InAlO₃ (indium aluminum oxide) [#167], with the lattice vectors of YAlO₃ by PBE (remark: without LO-TO splitting) => highest Γ-point phonon frequency 667 cm-1
RuZrMo₄N₆ (ruthenium zirconium molybdenum nitride) [#156] by MACE-MPA-0 (machine-learned potential) (remark: without LO-TO splitting) => highest Γ-point phonon frequency 587 cm-1
Hf₂N₂S [#194], under biaxial strain of -4.5% in the (0001) plane by revPBE (remark: without LO-TO splitting) => highest Γ-point phonon frequency 676 cm-1
WMoSe₄ (tungsten molybdenum selenide) [#187], under biaxial strain of +1% in the (0001) plane by GFN1-xTB (tight binding) (remark: doubtful: it relaxed to a cell whose proportions differ from the given one's by over 8%; without LO-TO splitting) => highest Γ-point phonon frequency 300 cm-1
B₅P₃As₂ [#160] by GFN1-xTB (tight binding) (remark: without LO-TO splitting) => highest Γ-point phonon frequency 765 cm-1
SrPbHf2O6 [Pmm2] by MACE-MPA-0 (machine-learned potential) (remark: without LO-TO splitting) => highest Γ-point phonon frequency 752 cm-1
intermetallic RuFe [#221] by PBE (remark: without LO-TO splitting) => highest Γ-point phonon frequency 189 cm-1
ZnSnPBi [#24] by PBEsol (remark: without LO-TO splitting) => highest Γ-point phonon frequency 304 cm-1
fluorite-type CoSi₂ [#225], under biaxial strain of -1.6% in the (001) plane by PET-MAD-S 1.6 (machine-learned potential) (remark: without LO-TO splitting) => highest Γ-point phonon frequency 337 cm-1
Cs₂ZrBr₃I₃ [#160] by MACE-MPA-0 (machine-learned potential) (remark: without LO-TO splitting) => highest Γ-point phonon frequency 207 cm-1
InGaS₂ (indium gallium sulfide), sheet, with the lattice vectors of InGaSe₂ by PET-MAD-S 1.6+D3(BJ) (machine-learned potential) (remark: without LO-TO splitting) => highest Γ-point phonon frequency 302 cm-1
CaSb₂O₆ [#162], with the lattice vectors of PbSb₂O₆ by r²SCAN (remark: without LO-TO splitting) => highest Γ-point phonon frequency 631 cm-1
InGaAl2O6 [R3] by LDA (remark: without LO-TO splitting) => highest Γ-point phonon frequency 702 cm-1
HfO2 [P42/nmc], +2% uniaxial strain along [001], other dimensions held by PBEsol (remark: without LO-TO splitting) => highest Γ-point phonon frequency 665 cm-1 [measured: unstrained HfO2 (monoclinic, P21/c): highest zone-centre phonon = 774 cm⁻¹ (highest Raman-active mode, Raman spectroscopy)]
Li₂MnCoP₂ (lithium manganese cobalt phosphide) [#115], under biaxial strain of -1% in the (001) plane by MACE-MPA-0 (machine-learned potential) (remark: without LO-TO splitting) => highest Γ-point phonon frequency 354 cm-1
intermetallic CrMnBi₂ [#58] by SevenNet-l3i5 (machine-learned potential) (remark: without LO-TO splitting) => highest Γ-point phonon frequency 176 cm-1
Cd₄SSeTe₂ [#156] by MACE-MPA-0 (machine-learned potential) (remark: without LO-TO splitting) => highest Γ-point phonon frequency 241 cm-1
Ag3PS4 [I-42m] by PET-MAD-S 1.6+D3(BJ) (machine-learned potential) (remark: without LO-TO splitting) => highest Γ-point phonon frequency 485 cm-1
HfSiC₂ [#186], with the lattice vectors of TiSiC₂ by PET-OMat-S (machine-learned potential) (remark: without LO-TO splitting) => highest Γ-point phonon frequency 909 cm-1
In₂Au₃Sb₅ (indium gold antimonide) [#160] by PET-OMat-S (machine-learned potential) (remark: without LO-TO splitting) => highest Γ-point phonon frequency 152 cm-1
NbZrSi₂O₈ [#119] by SevenNet-l3i5 (machine-learned potential) (remark: without LO-TO splitting) => highest Γ-point phonon frequency 1011 cm-1
ZnGeSi₂P₄ [#82] by MACE-MPA-0 (machine-learned potential) (remark: doubtful: it relaxed to a cell whose proportions differ from the given one's by over 8%; without LO-TO splitting) => highest Γ-point phonon frequency 391 cm-1
CdZn2Te3 [I-4m2], +1.5% shear strain between [001] and [110] by Stillinger-Weber (force field) (remark: without LO-TO splitting) => highest Γ-point phonon frequency 270 cm-1
BiSBr, sheet, strained -0.75% along both in-plane axes by PBEsol (remark: without LO-TO splitting) => highest Γ-point phonon frequency 242 cm-1